- Rb2CrCl2Br2 (I4/mmm), nonmagnetic calculation: GGA-PBEsol D(E) averaged from about 0.4 eV below to about 0.4 eV above EF 1.008 states/eV per atom
- TiRu6Si5 (Cmmm): AM05 D(E) averaged from about 0.4 eV below to about 0.4 eV above EF 0.205 states/eV per atom
- Ba2SrY3Ag3Sn3 (Imm2), biaxially strained by +2% in the (100) plane, cell otherwise fixed: HSE06 hybrid DFT D(E) averaged from about 0.4 eV below to about 0.4 eV above EF 0.454 states/eV per atom, E_strain 6.973 meV atom⁻¹, direction-averaged in-plane stress σip (positive for tension) 1.805 GPa
- Pt3MoSe6Te2 (Pmm2), on the lattice of W3MoSe6Te2: r2SCAN+rVV10 D(E) averaged from about 0.4 eV below to about 0.4 eV above EF 0.535 states/eV per atom
- NbNi2Al8 (Immm): HSE06 hybrid DFT D(E) averaged from about 0.4 eV below to about 0.4 eV above EF 0.245 states/eV per atom
- TiMo3Si2C6 (P3m1): BEEF-vdW (remark: doubtful: the average over energy may be far from the value at the Fermi level itself, and can even change the other way) D(E) averaged from about 0.4 eV below to about 0.4 eV above EF 0.451 states/eV per atom
- Co6NiTa2V2 (P3m1), -3% biaxial strain in the (0001) plane: HSEsol D(E) averaged from about 0.4 eV below to about 0.4 eV above EF 0.381 states/eV per atom
- Y4RuNi3 (I4/mmm), -1.5% biaxial strain in the (001) plane: GGA-PBEsol D(E) averaged from about 0.4 eV below to about 0.4 eV above EF 0.591 states/eV per atom, E_strain 4.487 meV atom⁻¹, direction-averaged in-plane stress σip (positive for tension) -2.543 GPa
- Lu2Br5 (P21/m), -3% uniaxial deformation along [010]: HISS (remark: doubtful: the average over energy may be far from the value at the Fermi level itself, and can even change the other way) D(E) averaged from about 0.4 eV below to about 0.4 eV above EF 0.338 states/eV per atom
- TaNbCo4 (P-3m1): GGA-PBEsol D(E) averaged from about 0.4 eV below to about 0.4 eV above EF 1.427 states/eV per atom, near-EF spin polarization -5.79 %, isotropic shear modulus μ (Hill approximation) 106.2 GPa, elastic constant C11 423.8 GPa, elastic constant C12 155.2 GPa, elastic constant C13 176.0 GPa
- C12H8N2Te4 (P-1), 1 GPa: r2SCAN meta-GGA D(E) averaged from about 0.4 eV below to about 0.4 eV above EF 0.082 states/eV per atom
- NbPt3Se6Te2 (P3m1): r2SCAN+rVV10 D(E) averaged from about 0.4 eV below to about 0.4 eV above EF 0.365 states/eV per atom